First-principles data

reaction Ru(dmbd)(CO)3* + O* → Ru(dmbd)(CO)2* + CO2* on Ru(10-15) precovered with 5.9 O per nm², 1.69 nm² cell, dmbd: 2,3-dimethylbutadiene
functional: RPBE//rev-vdW-DF2
remark: the layer rearranges into a higher form than its reference, and a lower one may exist; the search may have missed a lower arrangement of the layer; the clean surface was searched harder than the layer; it binds differently on the clean surface; the clean surface's cell may differ in width; the clean surface's value is doubtful
energy of the transition state less that on the clean surface, both relative to the gas: 2.50 eV

elementary step BH$_{3}$* → BH$_{2}$* + H* on Cl-covered Ir(111) with 7.8 preadsorbed Cl atoms per nm², 1.03 nm² of surface per periodic cell
functional: RPBE//rev-vdW-DF2
remark: the search may have missed a lower arrangement of the layer; the saddle is mainly another motion than the bond's breaking; the clean surface's value is doubtful; further bonds break past the saddle; the top lies below the separated reactants or products
energy of the transition state less that on the clean surface, both relative to the gas: 1.22 eV

H$_{2}$O* dissociation to OH* and H* on the Mo(321) surface at a Cp precoverage of 2.4 nm⁻², 1.67 nm² of surface per periodic cell
functional: r²SCAN+rVV10//rev-vdW-DF2
remark: the same calculation in rev-vdW-DF2 missed its lab check on clean surfaces' barriers; the layer has a lower arrangement that the search missed; the clean surface's cell may differ in width
energy of the transition state less that on the clean surface, both relative to the gas: 0.29 eV